DFT results

crystal & space group & case & theory & remark & result & experimental value \\
\hline
lautite (CuAsS) & Pnma & neutral S-on-Cu antisite, 24-atom cell & GGA-PBEsol & - & electronic density of states near the Fermi level (within about 0.4 eV) 0.258 states/eV per atom & - \\
TaSTe & No. 119 & neutral missing tantalum atom, 24-atom cell & GGA-PBE & doubtful & electronic density of states near the Fermi level (within about 0.4 eV) 0.497 states/eV per atom & - \\
rhombohedral Bi & R-3m & Sn substituting for Bi, 6.25% Sn & GGA-PBE & doubtful & electronic density of states near the Fermi level (within about 0.4 eV) 0.323 states/eV per atom & - \\
Hf2Mn & Fd-3m & neutral Hf vacancy (14-fold site), 24-atom cell & r²SCAN & - & electronic density of states near the Fermi level (within about 0.4 eV) 0.912 states/eV per atom; degree of spin polarisation around E$_{F}$ -33.43 %; total magnetic moment per cell 9.673 μB; maximum spin magnetic moment on a single atom 2.592 μB & - \\
CoNi4Al2Si3 & Amm2 & - & SCAN & - & electronic density of states near the Fermi level (within about 0.4 eV) 0.371 states/eV per atom & - \\
LaTiSi2 & Pmc21 & Nb substituting for Ti, 12.5% Nb & GGA-PBEsol & - & electronic density of states near the Fermi level (within about 0.4 eV) 0.724 states/eV per atom & - \\
MnCoSi & No. 62 & - & DFT-LDA & - & electronic density of states near the Fermi level (within about 0.4 eV) 0.930 states/eV per atom; degree of spin polarisation around E$_{F}$ -1.68 %; maximum spin magnetic moment on a single atom 2.112 μB & ordered moment = 2.6 μB (TiNiSi type, for Mn) \\
CoNiSi$_{4}$ & No. 166 & arsenic on the silicon site (10-fold site), 6.25% As & DFT-LDA & - & electronic density of states near the Fermi level (within about 0.4 eV) 0.206 states/eV per atom & - \\
Hf$_{2}$CuAl$_{3}$ & No. 166 & - & GGA-PBE & - & electronic density of states near the Fermi level (within about 0.4 eV) 0.680 states/eV per atom & - \\
In$_{2}$Ga$_{4}$AsSb$_{5}$ & No. 6 & - & r²SCAN & doubtful & electronic density of states near the Fermi level (within about 0.4 eV) 0.045 states/eV per atom & - \\
CaPd$_{2}$As$_{2}$ & No. 139 & neutral antisite arsenic on the calcium sublattice, 25-atom cell & optB88-vdW & - & electronic density of states near the Fermi level (within about 0.4 eV) 0.437 states/eV per atom & - \\
Ti$_{3}$TaSi$_{4}$ & No. 47 & - & PW91 & - & electronic density of states near the Fermi level (within about 0.4 eV) 0.582 states/eV per atom & - \\
Al & C2/m & - & vdW-DF-C09 & - & electronic density of states near the Fermi level (within about 0.4 eV) 0.406 states/eV per atom & - \\
MoVS$_{4}$ & No. 187 & arsenic on the sulfur site (next to 3 V), 1 in 16 & PBE+D3(BJ) & - & electronic density of states near the Fermi level (within about 0.4 eV) 0.376 states/eV per atom; degree of spin polarisation around E$_{F}$ -6.48 %; total magnetic moment per cell 2.876 μB; maximum spin magnetic moment on a single atom 0.651 μB & - \\
ZrTi2N3 & C2/m & - & RPBE & - & electronic density of states near the Fermi level (within about 0.4 eV) 0.434 states/eV per atom & - \\
B$_{3}$N$_{2}$P & No. 156 & - & GGA-PBEsol & - & electronic density of states near the Fermi level (within about 0.4 eV) 0.059 states/eV per atom; Hill-averaged shear modulus G$_{H}$ 189.5 GPa; Young's modulus E in the Hill approximation 455.1 GPa; elastic stiffness constant C$_{11}$ 464.9 GPa; elastic stiffness constant C$_{12}$ 76.37 GPa; elastic stiffness constant C$_{13}$ 146.2 GPa & - \\
Au$_{3}$AgIn & No. 156 & neutral missing silver atom, 30-atom cell & GGA-PBE & - & electronic density of states near the Fermi level (within about 0.4 eV) 0.292 states/eV per atom & - \\
TaVC$_{2}$ & No. 166 & lead on the tantalum site, 1 in 7 & optB86b-vdW & - & electronic density of states near the Fermi level (within about 0.4 eV) 0.417 states/eV per atom & - \\
Ag$_{2}$Al$_{5}$ & No. 166 & neutral missing aluminum atom (site 2 of 3), 28-atom cell & GGA-PBE & - & electronic density of states near the Fermi level (within about 0.4 eV) 0.341 states/eV per atom & - \\
Zr$_{3}$CN & No. 161 & phosphorus on the nitrogen site, 1 in 6 & GGA-PBEsol & - & electronic density of states near the Fermi level (within about 0.4 eV) 0.603 states/eV per atom & - \\
Ti3Co2NiGe3 & Amm2 & - & GGA-PBE & - & electronic density of states near the Fermi level (within about 0.4 eV) 0.809 states/eV per atom; degree of spin polarisation around E$_{F}$ -0.13 %; maximum spin magnetic moment on a single atom 0.377 μB & - \\
ThCo$_{2}$Si$_{2}$ & No. 139 & - & DFT-LDA & - & electronic density of states near the Fermi level (within about 0.4 eV) 0.828 states/eV per atom; maximum spin magnetic moment on a single atom 0.414 μB & - \\
Ga$_{2}$AlN$_{2}$P & No. 156 & oxygen on the nitrogen site (site 4 of 4), 1 in 12 & PW91 & - & electronic density of states near the Fermi level (within about 0.4 eV) 0.098 states/eV per atom & - \\
TiNb$_{3}$Mo$_{2}$C$_{3}$ & No. 156 & nitrogen on the carbon site (next to 3 Mo and 3 Nb), 16.7% N & PBE+D2 & - & electronic density of states near the Fermi level (within about 0.4 eV) 0.549 states/eV per atom & - \\
NbSi$_{2}$C$_{3}$ & No. 156 & neutral antisite carbon on the silicon sublattice (site 1 of 2), 24-atom cell & revPBE & - & electronic density of states near the Fermi level (within about 0.4 eV) 0.278 states/eV per atom & - \\
TaWTe$_{4}$ & No. 187 & iodine on the tellurium site (next to 3 W), 25% I & MS2 & - & electronic density of states near the Fermi level (within about 0.4 eV) 0.819 states/eV per atom & - \\
A15 trichromium silicide & - & - & TPSS & - & electronic density of states near the Fermi level (within about 0.4 eV) 0.676 states/eV per atom & - \\
LaBiPb$_{2}$ & No. 123 & - & r²SCAN+SOC & doubtful & electronic density of states near the Fermi level (within about 0.4 eV) 0.545 states/eV per atom & - \\
Pd2Si & I4/mmm & Pt substituting for Pd, under +1.5% of biaxial strain in the (001) plane, 1 in 16 & MS2 & - & electronic density of states near the Fermi level (within about 0.4 eV) 0.399 states/eV per atom & - \\
TiVRuC & No. 164 & chlorine on the carbon site (next to 6 Ti), 1 in 8 & r²SCAN+SOC & - & electronic density of states near the Fermi level (within about 0.4 eV) 0.670 states/eV per atom & - \\
famatinite Cu$_{3}$SbS$_{4}$ & No. 121 & - & SCAN & - & electronic density of states near the Fermi level (within about 0.4 eV) 0.254 states/eV per atom & - \\
ordered CoNiSi$_{0.5}$Ge$_{0.5}$ & No. 6 & - & GGA-PBE & - & electronic density of states near the Fermi level (within about 0.4 eV) 0.790 states/eV per atom; degree of spin polarisation around E$_{F}$ -11.34 %; maximum spin magnetic moment on a single atom 0.294 μB & - \\